Simulation summary

With r2SCAN+rVV10, we obtain for ReBr₂Cl₃ [P-1] a nearest-neighbour bond length d(Re–Cl) of 2.27 Å and a nearest-neighbour bond length d(Re–Br) of 2.39 Å. Calculations on CsBr₂F [P4/mmm] with r2SCAN+rVV10 yield a Br–Br nearest-neighbor distance of 2.37 Å, a nearest-neighbour bond length d(Br–F) of 2.46 Å and a nearest-neighbour bond length d(Cs–F) of 2.97 Å. Calculations on Ca2Au3 [P4/mbm] with DFT-r2SCAN yield an Au–Au nearest-neighbor distance of 2.79 Å and a nearest-neighbour bond length d(Ca–Au) of 2.91 Å. With DFT-r2SCAN, we obtain for Ti₂CoZn [P4/mmm] a nearest-neighbour bond length d(Ti–Co) of 2.59 Å and a nearest-neighbour bond length d(Ti–Zn) of 2.71 Å. With DFT-r2SCAN, we obtain for LiErGe [P-62m] a nearest-neighbour bond length d(Li–Ge) of 2.66 Å and a nearest-neighbour bond length d(Er–Ge) of 2.96 Å. With DFT-r2SCAN, we obtain for Y₆C₂OSe₃ [C2/m] a nearest-neighbour bond length d(Y–C) of 2.42 Å, a nearest-neighbour bond length d(Y–O) of 2.56 Å and a nearest-neighbour bond length d(Y–Se) of 2.87 Å. With DFT-r2SCAN, we obtain for BaRh(BO3)2 [R-3] a nearest-neighbour bond length d(B–O) of 1.37 Å, a nearest-neighbour bond length d(Rh–O) of 1.99 Å and a nearest-neighbour bond length d(Ba–O) of 2.70 Å. Calculations on La₃Cu₉Ga₂ [Immm] with DFT-r2SCAN yield a Cu–Cu nearest-neighbor distance of 2.48 Å, a nearest-neighbour bond length d(Cu–Ga) of 2.55 Å and a nearest-neighbour bond length d(La–Cu) of 3.00 Å.